Formula, Symmetry, System, Method, Result
trigonal PtSSe, P3m1, -1% uniaxial strain parallel to [112̄0], rev-vdW-DF2, density of electronic states g(E) within roughly 0.4 eV on either side of the Fermi level 0.257 states/eV per atom; strain energy 0.733 meV per atom; axial stress under uniaxial loading (tensile positive) -1.277 GPa
orthorhombic Al₄Co₄TaTi₃, Pmm2, +1% (001) biaxial strain, OFR2, density of electronic states g(E) within roughly 0.4 eV on either side of the Fermi level 1.010 states/eV per atom
tetragonal Al₂In₃B₂N₇, I4mm, pressure: 3 GPa, r2SCAN meta-GGA, density of electronic states g(E) within roughly 0.4 eV on either side of the Fermi level 0.115 states/eV per atom
rhombohedral Cr₃Ti₂Hf₂N₇, R3m, pressure: 3 GPa, DFT (PBEsol), density of electronic states g(E) within roughly 0.4 eV on either side of the Fermi level 0.330 states/eV per atom; spin polarisation near the Fermi level -20.38 %; maximum local spin moment 2.147 Bohr magnetons